[RPBE ΔSCF on r2SCAN+rVV10 geometries] clean NiSi(010) (Pnma setting, b the shortest axis), surface Ni atom (bonded to 4 Si, and to C and In of the adsorbate; 0.4 Å above the adsorbate-free surface's top heavy atom) beside intact adsorbed InMe3, adsorption density 0.89 nm⁻² (remark: its lab check passed, but had no case like this; the thin slab distorts; the surface is metastable, as it has a lower form; partly dissociated, with a bond stretched by over 18%; its calibration, in a metal, may not carry over; at best metastable, as a reacted form is lower): core-level Ni 2p3/2 binding energy (from the Fermi level, calibrated to one measured line) = 853.14 eV
[r2SCAN ΔSCF on r2SCAN+rVV10 geometries] bare NiAl(110) surface, surface Ni atom (bonded to 6 Al and 4 Ni, and to Si and I of the adsorbate; level with the adsorbate-free surface's top heavy atom; one of 2 alike) beside intact adsorbed SiH2I2, adsorption density 1.08 nm⁻² (remark: its lab check passed, but had no case like this; partly dissociated, with a bond stretched by over 18%): core-level Ni 2p3/2 binding energy (from the Fermi level, calibrated to one measured line) = 853.07 eV, core-level Ni 2p3/2 binding-energy shift (relative to the substrate's own line) = 0.20 eV, initial-state part of the Ni 2p3/2 shift (relative to the substrate's own line) = 0.14 eV, final-state (screening) part of the Ni 2p3/2 shift (relative to the substrate's own line) = 0.06 eV